Simulation summary

HSE06 on r2SCAN geometries gives an O atom (bonded to 3 In and 1 Zn; 3.46 Å from the defect) at an O vacancy (charge 0; the missing O was bonded to 1 In, 1 Ga and 1 Zn; nearest metals In at 1.7 Å, Ga at 1.7 Å, Zn at 2.4 Å, Ga at 3.0 Å and Zn at 3.7 Å) in low-density a-InGaZnO₄ (ρ = 4.75 g/cm³) (remark: such values missed their lab check; a learned potential made the glass; the sign means little, as η is near 1) a ¹⁷O C_Q of 2.68 MHz.
PBE0-D3(BJ)//ωB97X-D3(BJ) predicts that gaseous InCl2(OH2) (name: aquadichloroindium) (remark: not checked against measurements) has a first vertical ionization energy of 8.59 eV, an adiabatic ionisation energy of 7.29 eV, an electron affinity (vertical) of 2.18 eV, an EA_ad of 3.12 eV and a VDE (anion) of 3.84 eV.
r2SCAN on r2SCAN+rVV10 geometries predicts that 2H-MoS₂ (P63/mmc) containing 2.3×10²¹ cm⁻³ substitutional Nb_Mo defects (12.5% of Mo sites) (bulk layered crystal, periodic array of neutral dopants, at the undoped r2SCAN+rVV10 lattice, no spin-orbit coupling) (remark: the same calculation in HSE06 missed its lab check) has a computed hole-induced band gap change in the pristine host (jellium model, equal carrier density) of 0.022 eV, a m*h,opt of the undoped host at matched carrier density with jellium compensation of 0.977 m_e and an unscreened plasmon energy of the undoped host at matched hole density in a homogeneous neutralizing background of 1.80 eV.
rev-vdW-DF2 predicts that Al(CH₃)₂ClF(ads) on IrAl(110) with Al/Ir termination (remark: this method missed its lab check; some starts fell apart, so it may be short-lived) has an E_f [Al(s)/CH₄(g)/HCl(g)/HF(g)/H₂(g) references] of -2.78 eV.
CCSD(T)//ωB97X-D3(BJ) gives bond scission in a free Ca(O₂CH)₂ molecule to form Ca(O₂CH) and O₂CH (remark: not checked against measurements) a 0 K bond dissociation energy of 5.97 eV.
ωB97M-V//r2SCAN+rVV10 predicts that SiMe4 adsorbed on fluorinated monoclinic HfO2(-111), with 18.3 F per nm² (coverage 0.76 per nm², intact) (remark: not checked against measurements; the surface is metastable, as it has a lower form; a bond of the surface opens) has an adsorption energy E_ads (negative = exothermic) of -0.44 eV.
DFT-r2SCAN gives a Zn atom (bonded to 4 O; 2.89 Å from the defect) at interstitial H (charge -1; as a hydroxyl; nearest metals Zn at 2.4 Å, Zn at 2.7 Å, In at 2.7 Å, In at 2.7 Å and In at 2.8 Å) in a-In–Ga–Zn–O with cation ratio In:Ga:Zn = 1:3:6 (remark: such values missed their lab check; a learned potential made the glass; metals trap two of the electrons, and in HSE06 such forms are almost never as stable as charge +1; includes a lasting rearrangement of the glass) a ⁶⁷Zn NMR quadrupolar coupling parameter C_Q of 33.7 MHz and an electric field gradient asymmetry parameter of 0.41.
a mean-field microkinetic model on r2SCAN+rVV10//rev-vdW-DF2 (worse than guessing on published processes) gives thermal ALD of Rh on Rh(111) from Rh(acac)(cod), then CH3CH2OH (doses: 10 Pa for 2 s then 100 Pa for 10 s, with 5 s purges, acac: acetylacetonate, cod: 1,5-cyclooctadiene) (remark: this model missed its lab check; the model has no sink for the precursor's carbon, so any that stays limits growth; the slab's lower magnetic state isn't used; no growth of Rh, with solid C favoured; that may be false, as this functional puts deposition too far uphill) a net growth per cycle of rhodium at a deposition temperature of 100 °C of 0.00 atoms/nm², a net growth per cycle of rhodium at a deposition temperature of 200 °C of 0.00 atoms/nm², a net growth per cycle of rhodium at a deposition temperature of 300 °C of 0.00 atoms/nm² and a net growth per cycle of rhodium at a deposition temperature of 400 °C of 0.00 atoms/nm².
CCSD(T)//ωB97X-D3(BJ) predicts that the gas-phase dissociative ionization e⁻ + nPr → C2H4 + CH3⁺ + 2 e⁻ (parent molecule: propyl radical) (remark: not checked against measurements) has a reaction threshold energy from thermochemistry at 0 K of 10.75 eV.
HSE06-D3(BJ)//r2SCAN+rVV10 gives the etch step (*O)3Si(OH) + HF(g) + H2O(g) → (*O)2SiF(OH) + *OH + H2O(g) (HF breaking the Si-O back bond, with H2O as the proton's relay) on amorphous SiO₂ with a surface OH concentration of 4.1 × 10¹⁴ cm⁻² (at a site where one Si atom starts bonded to O at 1.59, O at 1.61, O at 1.64, O at 1.65 Å, 1.45 nm² cell) (remark: not checked against measurements; a better way to the gas may need less; one patch of a glass that a learned potential made; one site of one small amorphous model; the surface is metastable, as it has a lower form) a desorption energy of the product molecule of 0.74 eV.
ωB97M-V//ωB97X-D3(BJ) predicts that OAc⁻ formation from HfCl₃(OAc) by gas-phase DEA with loss of neutral HfCl₃ (remark: not checked against measurements) has a reaction threshold energy from thermochemistry at 0 K of 2.54 eV.
HISS + transition-state theory with a kT/h prefactor gives near-interfacial V_O in an amorphous HfO₂/InGa₃Zn₂O₈ bilayer, both layers amorphous (2.0 Å into the amorphous HfO2 from interface 2, total charge +1, reaction: H in the O vacancy → the vacancy + H on a nearby anion) (remark: one path at one site in one model; may include a change elsewhere in the stack; not checked against measurements) a log10 of the ZPE-corrected forward rate constant in s⁻¹ at 125 °C of -18.5 and a log10 of the ZPE-corrected forward rate constant in s⁻¹ at 400 °C of -5.5.
harmonic transition-state theory on rev-vdW-DF2 gives the reaction cyclo[CH(Si)CHCHCHCH]* → (Cp)* + Si* on Si-terminated C54-TiSi2(111) (remark: this method missed its lab check on barriers; the surface itself rearranges) a log10 of the forward rate constant in s⁻¹ at 200 °C of 11.0, a log10 of the forward rate constant in s⁻¹ at 300 °C of 11.6, a log10 of the forward rate constant in s⁻¹ at 400 °C of 12.0 and a 300 °C reverse rate constant per site at unit coverages, log10(k/s⁻¹) of 9.4.
DFT-HSE06 predicts that a Mn substitutional on Ga (Mn_Ga) in beta-Ga₂O₃ in C2/m, no. 12 (in its lowest form at each charge) (remark: not checked against measurements) has a (+/0) defect level above the top of the valence band of 2.11 eV, a pressure dependence of the (+1/0) level above EV, d(ET − EV)/dP of 26 meV/GPa and a pressure dependence of the (+1/0) level depth below EC, d(EC − ET)/dP of 20 meV/GPa.
rev-vdW-DF2 predicts that an ordered monolayer of the carboxylic acid C13H26O2 (R-COOH → RCOO* + ½ H2, R = dodecyl) on bare Au(111) substrate (4.58 molecules per nm², 1 per cell) (remark: without the herringbone reconstruction) has a number of gauche defects in the tails of 0 per cell, a mean molecule–substrate bond count of 2 per molecule and a mean d(O_mol–Au_surf) of 2.24 Å.
HSE06 on r2SCAN+rVV10 geometries gives a 180° domain wall of (010) orientation in ZrO₂ in its polar orthorhombic Pca2_1 structure (with the tetragonal pattern kept and the polar layers in register, strained across the polar axis by -1.5% along a and 0% along b) (remark: not checked against measurements) a computed VBM–CBM gap (of a single domain, on the supercell's k-mesh) of 5.6 eV, a computed VBM–CBM gap (with the walls, on the supercell's k-mesh) of 5.5 eV, an E_VBM − E_VBM(single domain) of 0.05 eV and a conduction band minimum relative to that of a single domain of 0.03 eV.